First-principles data

Compound  Case  Functional  Remark  Potential energy (relative to the slab at rest and the projectile far away) [eV]
amorphous SiO2 with 1.4 free OH per nm²  one impact of a neutral 50 eV Ar atom, incident at 55° from the normal, on a line that passes 1.36 Å from O 3.6 Å below the top and 1.60 Å from O 4.2 Å below the top, slab at 0 K, at the moment of the greatest force on the projectile  RPBE on r2SCAN geometries  not checked against measurements; one trajectory, not a mean; a learned potential made the glass  21.31
F-terminated Si(100)-(2×1) (one F per dimer atom)  one impact of a neutral 25 eV Ne atom, along the normal, straight-in line passing 1.31 Å from Si (z = −2.5 Å) and 0.63 Å from Si (z = −3.9 Å), z from the top, slab at 0 K, when the projectile feels its largest force  PBEsol on r2SCAN geometries  not checked against measurements; one trajectory, not a mean  13.74